First-principles data

We ran DFT-r2SCAN on BaTaCoO6 (P312) (spins up-up-down) and found that its largest on-site spin moment is 1.456 μB and its ΔE with respect to the parallel-spin start is -1.721 meV per Co atom.

When LiLa2FeO6 (R-3) (-2% isotropic strain within the (11-20) plane) is calculated with DFT-r2SCAN (remark: not the ground state), the largest on-site spin moment is 2.434 μB, the elastic strain energy is 7.609 meV per atom and the avg. in-plane stress (+ = tension) is -5.714 GPa.

We ran DFT (LDA) on C14H22CuN4 (P-1) and found that its largest on-site spin moment is 0.483 μB.

When Y2CoWO6 (R-3) (ferromagnetic order) is calculated with r2SCAN-L, the largest on-site spin moment is 1.910 μB.

When IrPt4Ag3 (P3m1) is calculated with DFT (LDA) (remark: doubtful), the largest on-site spin moment is 0.001 μB.

We ran DFT-r2SCAN on BaVO2H (P4/mmm) and found that its largest on-site spin moment is 1.713 μB.

We ran DFT-HSE06 on RbRh3O6 (C2/m) (cell parameters taken from RbCo3O6) and found that its largest on-site spin moment is 0.639 μB.

We ran DFT-HSE06 on Ti4Pt7Ge6 (Im-3m) (at 2.5 gigapascals) and found that its largest on-site spin moment is 1.364 μB.

We ran DFT-PBEsol on Ba2MnZnO2SeS (P3m1) (ferromagnetic (0001) sheets with alternating magnetization) and found that its largest on-site spin moment is 4.199 μB and its E − EFM (FM-initialized reference) is -0.11 meV per Mn atom.

We ran DFT-HSE06 on TiV2S6 (P-31m) and found that its largest on-site spin moment is 1.340 μB.

When GdBiSO2 (Cm) is calculated with SCAN0, the largest on-site spin moment is 6.870 μB.

We ran DFT (LDA) on Cs2KVBr6 (Fm-3m) (spins alternating (111) planes) and found that its largest on-site spin moment is 1.907 μB.